Computed values

[RPBE//rev-vdW-DF2] CH₃O* → HCHO* + H* on Ru(10-15): activation barrier from the adsorbed reactant = 0.69 eV
[optB88-vdW//rev-vdW-DF2] AlCl₂_ads → AlCl_ads + Cl_ads on aluminum-terminated RuAl(100) (remark: the same calculation in rev-vdW-DF2 missed its lab check): activation barrier from the adsorbed reactant = 0.32 eV
[r2SCAN+rVV10//rev-vdW-DF2] CH₂CCCCH* → CHCCCCH* + H* on Mo(110) (remark: the same calculation in rev-vdW-DF2 missed its lab check): activation barrier from the adsorbed reactant = 0.45 eV
[optB88-vdW//rev-vdW-DF2] SiH₂Cl₂* → SiH₂Cl* + Cl* on Rh(211) (remark: the same calculation in rev-vdW-DF2 missed its lab check; it probably has a faster way to split; the saddle is mainly another motion than the bond's breaking; further bonds break past the saddle): activation barrier from the adsorbed reactant = 0.07 eV, energy of the transition state relative to the gas-phase reactant = -0.86 eV
[RPBE//rev-vdW-DF2] SiHF_ads → SiF_ads + H_ads on silicon-terminated TaSi₂(10-12) (remark: the surface itself rearranges): activation barrier from the adsorbed reactant = 0.06 eV
[RPBE//rev-vdW-DF2] reaction Ti(N(CH3)2)2(NH2)* → Ti(N(CH3)2)(NH2)* + N(CH3)2* on N/Ti-terminated TiN(100): activation barrier from the adsorbed reactant = 1.45 eV
[r2SCAN+rVV10//rev-vdW-DF2] *SiClI → *SiI + *Cl on the Co/Si-terminated CoSi(100) facet (remark: the same calculation in rev-vdW-DF2 missed its lab check; the slab's lower magnetic state isn't used): activation barrier from the adsorbed reactant = 0.28 eV
[r2SCAN+rVV10//rev-vdW-DF2] reaction Hf(HN(CH3)2)(N(CH3)2)2(NH)* → Hf(N(CH3)2)2(NH)* + HN(CH3)2* on Hf/N-terminated HfN(100) (remark: the same calculation in rev-vdW-DF2 missed its lab check; the program warned about an electronic state): activation barrier from the adsorbed reactant = 1.17 eV
[rev-vdW-DF2] CH₃OH_ads → CH₃O_ads + H_ads on silicon-terminated Mo₃Si(110) (remark: this method missed its lab check): activation barrier from the adsorbed reactant = 0.77 eV, energy of the transition state relative to the gas-phase reactant = 0.02 eV
[RPBE//rev-vdW-DF2] surface reaction SiHCl₃_ad → SiCl₃_ad + H_ad on Si-precovered, Si-terminated C54-TiSi₂(111) (8.8 Si_ad nm⁻²), surface cell area 1.36 nm² (remark: the reactant is unbound in this method, so this means little): activation barrier from the adsorbed reactant = 1.17 eV
[r2SCAN+rVV10//rev-vdW-DF2] reaction Cu(CH₃CH(CH₂)NC(CH₃)NCH(CH₃)CH₃)* → Cu* + CH₃CH(CH₂)NC(CH₃)NCH(CH₃)CH₃* on Al-terminated θ-CuAl₂(001) (remark: the same calculation in rev-vdW-DF2 missed its lab check; the saddle has no imaginary mode on a rigid slab; the surface itself rearranges): activation barrier from the adsorbed reactant = 0.67 eV
[rev-vdW-DF2] CHC* decomposition to C2* + H* over Mo/N-terminated β-Mo₂N(001) (remark: this method missed its lab check): activation barrier from the adsorbed reactant = 1.06 eV